Simulation summary

| Formula | Space group | Case | Theory | Result |
|---|---|---|---|---|
| α-quartz SiO₂ | P3₂21 | N(O)–Ge(Si) pair, charge +1, C1 symmetry, atom: the defect's N, with 1 Si and 1 Ge as neighbours | PBEsol at r2SCAN's lattice | highest local vibrational mode (LVM) frequency with only this atom allowed to move 812 1/cm |
| diamond cubic Si | Fd-3m | Al on Si's site next to interstitial O, charge +1, C2v symmetry, atom: the defect's O, with 1 Al and 2 Si as neighbours | r2SCAN | highest local vibrational mode (LVM) frequency with only this atom allowed to move 558 1/cm; second-highest vibrational wavenumber from the single-atom partial Hessian (all other atoms frozen) 474 1/cm; single-atom vibrational frequency in the softest direction with all other atoms frozen 249 1/cm |
| 4H-SiC | - | V(Si)–N(C) pair, 4H polytype, charge -2, C1 but nearly Cs symmetry, atom: the defect's N, with 3 Si as neighbours | HSE06 at r2SCAN's lattice | highest local vibrational mode (LVM) frequency with only this atom allowed to move 781 1/cm |
| baddeleyite-type HfO₂ | - | Hᵢ–F(O) pair, charge 0, at a 3-fold site of O, C1 symmetry, atom: the defect's F, with 1 H, 3 Hf and 5 O as neighbours | r2SCAN | highest local vibrational mode (LVM) frequency with only this atom allowed to move 454 1/cm; second-highest vibrational wavenumber from the single-atom partial Hessian (all other atoms frozen) 348 1/cm; single-atom vibrational frequency in the softest direction with all other atoms frozen 284 1/cm |